Calculated properties

Compound & System & Theory & Si–O distance to the leaving group [Å] & Magnitude of the imaginary frequency ν‡ [cm^-1] & Forming Si–O bond distance [Å] & Angle between the incoming and leaving groups at the reaction center [deg] \\
\hline
first transition state in the aqueous cleavage of the Si-O bond of SiF2-O in the ring SiF2O(SiH2O)2 (a cluster model of strained SiO2) by water & 3 further explicit waters, in pure water, associative path; at this point: Si-O forms & B3LYP-D4/C-PCM & 1.638 & 111 & 2.250 & 81 \\